DFT results

A (210)-oriented surface of Zn₄Te₃S (#31) was studied in r2SCAN, where its surface energy equals 0.30 J/m².
Within r2SCAN+rVV10, the (111) surface of WO3 (P4/nmm) is found to have a surface energy of 0.75 J/m².
A (001)-oriented surface of TiFe₂BeSi₂ (#12) was studied in r2SCAN, where its surface energy equals 1.18 J/m².
A (110)-oriented surface of c-trizirconium tetranitride (#220) was studied in r2SCAN, where its surface energy equals 2.23 J/m².
A (112̄0)-oriented surface of BP (boron monophosphide) (#186) was studied in r2SCAN+rVV10, where its surface energy equals 2.14 J/m².
Within r2SCAN, a (100)-oriented surface of ZnGaAlGeN₄ (#7) is found to have a surface energy of 2.07 J/m².
The (116) surface of V2Mn5Co2Al3 (I-4m2) was studied in r2SCAN, where its surface energy equals 2.11 J/m².
A (101)-oriented surface of CuZn₂AlSe₄ (#121) was studied in r2SCAN, where its surface energy equals 0.51 J/m².
A (101)-oriented surface of chalcopyrite lithium indium ditelluride was studied in r2SCAN, where its surface energy equals 0.35 J/m².
The (110) surface of Rb3Zn4As4Br (P4/mmm) was studied in PBEsol (remark: perhaps lowered by a distortion), where its surface energy equals 0.44 J/m².
Within r2SCAN, a (010)-oriented surface of Li₂BaW₂O₈ (#14) is found to have a surface energy of 0.44 J/m².
Within r2SCAN, a (114)-oriented surface of TiIrPt₆BeSi (#107) is found to have a surface energy of 2.10 J/m².
Within r2SCAN, the (001) surface of Ni2CrWO8 (Amm2) is found to have a surface energy of 0.84 J/m².
Within r2SCAN+rVV10, the (130) surface of BiIn2Te4 (I4/m) (remark: may be polar) is found to have a surface energy of 0.36 J/m².
A (101̄1)-oriented surface of PdHg (#194) was studied in r2SCAN, where its surface energy equals 0.78 J/m².
A (102)-oriented surface of Cs₅SiBiAs₂ (#62) was studied in r2SCAN, where its surface energy equals 0.22 J/m².